Task: estimate the DFT-PBEsol result for TiO2:Sc (rutile, 2 Sc_Ti + 1 V_O in 8 f.u.) (lowest arrangement found, (110) film clamped to the lattice of MoO2, space group Cm, the ideal rutile cell's axes a ≤ b, single domain at 0 K and fixed strain) (remark: the same calculation in r2SCAN+rVV10 missed its lab check; for one orientation of the dopants; undoped rutile TiO2 comes out much too soft).
Answer: out-of-plane differential permittivity averaged over fields from −1 to +1 MV/cm 10.1, P_ind normal to the film (E = 1 MV/cm, stiffer sense) 0.81 μC cm⁻² and dielectric energy storage density under 1 MV/cm perpendicular to the film for the stiffer field sign 0.40 J/cm³

Q: What does LAK on r2SCAN geometries give for an O atom (bonded to 3 Zn at 1.86 to 1.90 Å) in amorphous ternary oxide containing gallium and zinc in a mole ratio of 1 to 5 (defect-free, quenched sample 2) (remark: such values missed their lab check; a learned potential made the glass)?
A: The C_Q (e²qQ/h) of ¹⁷O is 3.79 MHz.

Q: What does LC-ωPBE-D3(BJ)/SMD//B3LYP-D4 with no outer waters give for the reaction of [Ti(OH)4(H2O)2] with C6H9NO6 in water to give [Ti(C6H6NO6)(OH)(H2O)] and 4 H2O (ligand, in any protonation state: nitrilotriacetate) (remark: not checked against measurements, and ωB97M-V/SMD's mean absolute error on binding constants is 8.1 log units)?
A: The logarithmic equilibrium constant log K at 25 °C is 22.1.

Q: What does r2SCAN+rVV10 give for rock-salt GaN co-doped with 16.7 at.% Ca and 16.7 at.% Hf (cation basis) (stress-free, one quasi-random Ga32Ca8Hf8N48 cell)?
A: The V per cation is 23.05 Å3.

Q: What does B3LYP-D4/C-PCM with no outer waters give for the uncharged aqueous species [Cu(C2H7NO)(OH)] (linear, singlet, ligand bound by 1 amine N, protonated at alcohol O; ligand, in any protonation state: ethanolamine)?
A: The highest vibrational wavenumber in the harmonic approximation is 3801 cm⁻¹.

Q: What does scalar-relativistic PBE0 give for a neutral Sc atom interacting with a neutral Lu atom in vacuum (lowest electronic state found, head-on collision, by centre-of-mass energy) (remark: not checked against measurements)?
A: The r_min at 1 eV is 2.053 angstrom, the r_min at 3 eV is 1.859 angstrom, the r_min at 10 eV is 1.606 angstrom, the r_min at 30 eV is 1.345 angstrom, the r_min at 100 eV is 1.064 angstrom and the r_min at 300 eV is 0.833 angstrom.

Q: What does PBE0-D3(BJ)//ωB97X-D3(BJ) give for the gas-phase ion-pair formation e⁻ + MgBr(NH2) → Mg(NH2)⁺ + Br⁻ + e⁻ (remark: not checked against measurements)?
A: The thermodynamic threshold (T = 0 K) is 8.08 eV.

Q: What does LAK on r2SCAN geometries give for a Zn atom (bonded to 4 O; 3.13 Å from the defect) at interstitial H (charge -1; as H on metal; nearest metals Zn at 1.6 Å, Zn at 2.0 Å, Zn at 2.5 Å, Zn at 2.7 Å and Zn at 3.1 Å) in amorphous InGaZnO_x (In/Ga/Zn molar ratio 1/1/4) (remark: such values missed their lab check; a learned potential made the glass; usually not the lowest form at this charge)?
A: The ⁶⁷Zn C_Q is -18.0 MHz.

Task: estimate the DFT-HSE06 result for B and Y co-doped wurtzite AlN (4.17% and 4.17% of cation sites, respectively) (stress-free, one quasi-random Al44B2Y2N48 cell, single domain) (remark: not checked against measurements).
Answer: piezoelectric coefficient e33 1.57 C/m², piezoelectric coefficient e31 -0.60 C/m², piezoelectric coefficient e15 -0.33 C/m² and e31,f -1.11 C/m²

Task: estimate the HISS result for a regular Si-Si bond with added H and OH near the interface of nitrided SiO2 on Si(001) (1.2 Å into the Si from interface 1) (remark: one site in one model; a lower structure may be missing; not checked against measurements).
Answer: binding energy (positive if bound) relative to a free H atom and a free OH radical (charge 0 before and after) 5.95 eV, binding energy (positive if bound) relative to a free H atom and a free OH radical (Fermi level at the VBM of Si) 5.95 eV, binding energy (positive if bound) relative to a free H atom and a free OH radical (Fermi level at mid-gap of Si) 5.95 eV and binding energy (positive if bound) relative to a free H atom and a free OH radical (Fermi level at the CBM of Si) 5.95 eV

Task: estimate the DFT (LDA) result for the rutile polymorph of TiO2 ((001) film strained 25% of the way to the lattice of WO2, space group I-4, the ideal rutile cell's axes a ≤ b, single domain at 0 K and fixed strain) (remark: the same calculation in r2SCAN+rVV10 missed its lab check; its symmetry isn't settled; undoped rutile TiO2 comes out much too soft).
Answer: out-of-plane differential permittivity averaged over fields from −1 to +1 MV/cm 375, out-of-plane induced polarization at 1 MV/cm 33.09 μC cm⁻² and out-of-plane energy storage density at 1 MV/cm 12.96 J/cm³

Q: What does transition-state theory on CCSD(T)//PBE0-D3(BJ) give for the gas-phase reaction AsH2(NEt2) → AsH2(NHEt) + C2H4 (remark: not checked against measurements)?
A: The common logarithm of the unimolecular rate coefficient in the high-pressure limit (s⁻¹), 200 °C is -16.6, the common logarithm of the unimolecular rate coefficient in the high-pressure limit (s⁻¹), 300 °C is -11.3 and the common logarithm of the unimolecular rate coefficient in the high-pressure limit (s⁻¹), 400 °C is -7.6.

Q: What does HSE06 on r2SCAN geometries give for titanium replacing silicon at the Frank partial dislocation bordering an inserted extra plane in Si (Fd-3m) (Burgers vector 1/3⟨111⟩, line along ⟨110⟩, fault plane (111), core structure: 5/7 ring, with every atom fourfold, one defect per 15.4 Å of line) (remark: the same calculation in r2SCAN missed its lab check)?
A: The dislocation binding energy of the defect with charge 0, positive if attractive is 1.84 eV.

Task: estimate the RPBE on rescaled r2SCAN geometries result for a freestanding 2.34-nm-thick (001)-oriented thin film of Si2 Ti1 (Fddd) (with a the shortest axis and c the longest, 11 atomic layers).
Answer: electronic density of states at the Fermi energy, N(E_F) 0.485 states/(eV atom)

Q: What does ωB97X-D3(BJ) give for an intermediate complex in the ligand exchange WOCl4 + AlH3 → WH(O)Cl3 + AlH2Cl in the gas phase (singlet, with both the old and the new bonds)?
A: The Al-Cl bond distance (bond that forms during the reaction) is 2.29 angstrom and the bond order (Mayer) of the Al–Cl bond formed on going from reactants to products is 0.61.

Q: What does r2SCAN+rVV10 give for the reaction SiH3* + H* → SiH2* + H2(g) (elimination from an adsorbed fragment; the group's H leaves with the other site's H, and its Si atom bonds to that site) at two neighbouring top atoms (Si-SiH3 and Si-H) on 4H-SiC(0001) passivated with hydrogen except at the sites involved (0.98 nm² cell) (remark: its k-points omit Γ, so the gap may be too wide)?
A: The position of the slab's highest filled level on the vacuum scale prior to the reaction step is -6.15 eV, the vacuum-aligned lowest empty level of the slab before the surface reaction is -3.02 eV and the position of the slab's highest filled level on the vacuum scale following the reaction and release of any volatile product is -6.07 eV.

Q: What does DFT-PBEsol give for the Lomer dislocation in Al (Fm-3m) (Burgers vector 1/2⟨110⟩, line along ⟨110⟩, glide plane (001), core structure: spread on (001), dipole array with cores 42 Å apart) (remark: not checked against measurements; the shear moduli aren't converged)?
A: The dislocation core energy with the core cutoff radius set to b is 0.307 eV/Å, the core energy above that of the lowest structure in PBEsol is 0.036 eV/Å and the prelogarithmic factor Kb²/4π is 0.199 eV/Å.

Task: estimate the RPBE//r2SCAN+rVV10 result for the reaction 1/2 Cl2(g) → Cl(surface) on initially bare Pt(111), after adsorbing 3.7 Cl per nm² (0.80 nm² cell) (remark: r2SCAN+rVV10 missed its lab check; r2SCAN+rVV10's magnetism here may be an artefact).
Answer: average reaction energy from zero to this coverage -0.91 eV and mean reaction energy between 1.2 nm⁻² and this coverage -0.93 eV

Task: estimate the DFT-PBEsol result for a vacant Ta site complexed with a Mg substitutional on Ta (VTa–MgTa) in theta-TaN (in the lowest form on its migration path) (remark: not checked against measurements).
Answer: relaxation volume ΔV_rel -4.0 Å3, solute local moment 0.0 μB and change in total magnetic moment due to the defect 0.0 μB

Task: estimate the transition-state theory on PBEsol result for a single Rh adatom at an Ru-substituted B-type step of Rh(111), with every second edge atom replaced by Ru (remark: the same calculation in r2SCAN+rVV10 missed its lab check on barriers; the added element's arrangement is assumed; the prefactor is assumed, and may be tenfold off).
Answer: exchange rate per path for step descent at 25 °C 680000 s⁻¹, exchange rate per path for step descent at 100 °C 1.4e+07 s⁻¹, exchange rate per path for step descent at 250 °C 4.4e+08 s⁻¹ and exchange rate per path for step descent at 400 °C 3e+09 s⁻¹

Task: estimate the PBEsol on rescaled r2SCAN geometries (VASP) result for Ge_Au at the (111) intrinsic stacking fault in Au (Fm-3m) (relative to its site in the bulk) (remark: not checked against measurements).
Answer: E_site at d = 1.2 Å from the fault center (hexagonal layer) -0.079 eV and site energy at 3.6 Å from the fault center (cubic stacking) -0.043 eV

Task: estimate the ωB97M-V//ωB97X-D3(BJ) result for the gas-phase dissociative electron attachment e⁻ + InMeCl2 → InCl2 + CH3⁻ (remark: not checked against measurements).
Answer: thermodynamic threshold (T = 0 K) 2.65 eV

Q: What does RPBE on r2SCAN geometries give for V on Ru's site at the coherent twin boundary on (10-11) in Ru (P63/mmc) (remark: not checked against measurements; the reference site may not be converged)?
A: The segregation energy E_seg at the fault-plane site with the smaller atomic volume, negative if segregation is favourable is -0.138 eV.

Task: estimate the rev-vdW-DF2 result for NH2* dissociation to NH* + H* on the CoSi2(110) surface exposing both Co and Si (remark: not checked against measurements).
Answer: reaction energy for separately adsorbed reactants and products 0.11 eV